Ag2MgSnSe4 (I-42m) by r2SCAN+rVV10 → Ag-projected mean phonon frequency 74 1/cm, Mg-projected mean phonon frequency 236 1/cm, Sn-projected mean phonon frequency 140 1/cm, Se-projected mean phonon frequency 142 1/cm
CdZn7Se8 (F-43m) by DFT-r2SCAN → Cd-projected mean phonon frequency 110 1/cm, Zn-projected mean phonon frequency 143 1/cm, Se-projected mean phonon frequency 159 1/cm